HSE12s predicts that Hf3Se2 in I4/mmm has an electronic density of states near the Fermi level (within about 0.4 eV) of 0.268 states/eV per atom.
r2SCAN meta-GGA gives Sc₃Ni in Immm an electronic density of states near the Fermi level (within about 0.4 eV) of 0.969 states/eV per atom.
optB88-vdW gives Pt8Ni2ZnHg in I4/mmm an electronic density of states near the Fermi level (within about 0.4 eV) of 0.989 states/eV per atom, a spin polarization near the Fermi level of -18.28 % and a highest spin moment of any atom of 0.778 μB.
HSE06 hybrid DFT predicts that Nb₂MoPt in Immm has an electronic density of states near the Fermi level (within about 0.4 eV) of 0.882 states/eV per atom.
mBEEF predicts that Sr₃Fe₂PbO₉ in P3̄m1 has an electronic density of states near the Fermi level (within about 0.4 eV) of 0.099 states/eV per atom, a spin polarization near the Fermi level of 73.68 % and a highest spin moment of any atom of 3.422 μB.
HISS gives Au₆In in C2/m an electronic density of states near the Fermi level (within about 0.4 eV) of 0.237 states/eV per atom.
rMS-RPBEl predicts that CrNiP in P6̄2m has an electronic density of states near the Fermi level (within about 0.4 eV) of 0.510 states/eV per atom, a spin polarization near the Fermi level of 35.66 % and a highest spin moment of any atom of 2.950 μB.
DFT (PBEsol) predicts that NbCo5 in Cmmm has an electronic density of states near the Fermi level (within about 0.4 eV) of 1.154 states/eV per atom, a spin polarization near the Fermi level of -32.35 %, a highest Gamma-point phonon wavenumber of the calculated cell of 280.2 cm⁻¹ and a highest spin moment of any atom of 1.243 μB.
SCAN predicts that monoclinic NbTe₂ has an electronic density of states near the Fermi level (within about 0.4 eV) of 0.386 states/eV per atom.
HISS predicts that TaRuFeZn in Imm2 has an electronic density of states near the Fermi level (within about 0.4 eV) of 0.213 states/eV per atom, a spin polarization near the Fermi level of 6.52 % and a highest spin moment of any atom of 2.422 μB.
vdW-DF-C09 predicts that Nb₂CoNi₃Si₄ in C222 has an electronic density of states near the Fermi level (within about 0.4 eV) of 0.601 states/eV per atom, a spin polarization near the Fermi level of -0.32 % and a highest spin moment of any atom of 0.395 μB.
DFT (PBEsol) predicts that Ca₂AlSn₃Ge₄ in Cm has an electronic density of states near the Fermi level (within about 0.4 eV) of 0.228 states/eV per atom and a highest Gamma-point phonon wavenumber of the calculated cell of 241.8 cm⁻¹.
DFT-LDA gives CoCN₂ in P6₃/mmc an electronic density of states near the Fermi level (within about 0.4 eV) of 0.451 states/eV per atom.
OFR2 gives TiNbVBi in I4/mmm an electronic density of states near the Fermi level (within about 0.4 eV) of 0.801 states/eV per atom and a mixing energy relative to Ti₂VBi and Nb₂VBi in the P4/mmm structure of -3.636 meV/atom.
PBEsol+SOC gives HfV₄Se₁₀ in P3̄m1 an electronic density of states near the Fermi level (within about 0.4 eV) of 0.678 states/eV per atom, a highest spin moment of any atom of 1.101 μB and a maximum absolute local orbital moment of 0.011 μB.
r2SCAN meta-GGA gives WNb₂C₂Si in P6₃/mmc an electronic density of states near the Fermi level (within about 0.4 eV) of 0.530 states/eV per atom.
r2SCAN+rVV10 gives LaPd₂As₂ in Fmmm an electronic density of states near the Fermi level (within about 0.4 eV) of 0.319 states/eV per atom.
HSE06 hybrid DFT gives CrRe3Fe2Al2 in Fmmm an electronic density of states near the Fermi level (within about 0.4 eV) of 0.300 states/eV per atom, a Voigt–Reuss–Hill shear modulus of 158.5 GPa, a polycrystalline Young's modulus (Hill) of 398.9 GPa, a highest Gamma-point phonon wavenumber of the calculated cell of 431.2 cm⁻¹, a Hill-averaged Poisson ratio of 0.258 and a longitudinal sound velocity vl (polycrystalline) of 6.230 km/s.
r2SCAN-L predicts that Mg₂CdSc₆In₃ in C2/m ((100) in-plane biaxial strain of +2.4%) has an electronic density of states near the Fermi level (within about 0.4 eV) of 0.874 states/eV per atom, a strain energy of 6.812 meV/atom and an average in-plane stress (σxx + σyy)/2 (tensile > 0) of 1.873 GPa.
DFT (PBEsol) predicts that Pt₂InF₈ in C2/m has an electronic density of states near the Fermi level (within about 0.4 eV) of 0.266 states/eV per atom.
BLYP gives Ti₂Ir₂RhPt₃ in Fmmm an electronic density of states near the Fermi level (within about 0.4 eV) of 0.550 states/eV per atom.
r2SCAN+SOC predicts that InGaY₄Sb₆ in Cm has an electronic density of states near the Fermi level (within about 0.4 eV) of 0.180 states/eV per atom.
r2SCAN meta-GGA predicts that LaMo₂C₂ in I4/mmm has an electronic density of states near the Fermi level (within about 0.4 eV) of 0.475 states/eV per atom.
vdW-DF-cx gives Mg₅CdZn₄Sn₂ in I4/mmm ((001) in-plane biaxial strain of +2.4%) an electronic density of states near the Fermi level (within about 0.4 eV) of 0.356 states/eV per atom.
DFT (PBEsol) gives Sc₄Au₄Cu₃Ag in I4mm an electronic density of states near the Fermi level (within about 0.4 eV) of 0.360 states/eV per atom, a Voigt–Reuss–Hill shear modulus of 48.58 GPa, a polycrystalline Young's modulus (Hill) of 129.2 GPa, a highest Gamma-point phonon wavenumber of the calculated cell of 259.0 cm⁻¹, a mixing energy relative to ScAuAg and ScAuCu in the P4/mmm structure of 8.822 meV/atom and a Hill-averaged Poisson ratio of 0.329.
r2SCAN meta-GGA gives CuS in P6₃mc ((0001) in-plane biaxial strain of -2.4%) an electronic density of states near the Fermi level (within about 0.4 eV) of 0.731 states/eV per atom and an average in-plane stress (σxx + σyy)/2 (tensile > 0) of -2.870 GPa.
DFT-LDA predicts that LaN in Fddd (cell parameters taken from LaO) has an electronic density of states near the Fermi level (within about 0.4 eV) of 0.369 states/eV per atom.
HSE06 hybrid DFT predicts that C₇Si₉ in R3m has an electronic density of states near the Fermi level (within about 0.4 eV) of 0.181 states/eV per atom.
DFT-LDA gives LuScAl₄S₈ in C2/m an electronic density of states near the Fermi level (within about 0.4 eV) of 0.336 states/eV per atom.
rev-vdW-DF2 gives Nb2CSeTe in Cm an electronic density of states near the Fermi level (within about 0.4 eV) of 0.275 states/eV per atom.
r2SCAN+SOC gives Pt2PdAl in P4/mbm an electronic density of states near the Fermi level (within about 0.4 eV) of 0.550 states/eV per atom.
LAK gives CdPbGeO₄ in Pmc2₁ ((100) in-plane biaxial strain of -0.8%) an electronic density of states near the Fermi level (within about 0.4 eV) of 0.100 states/eV per atom.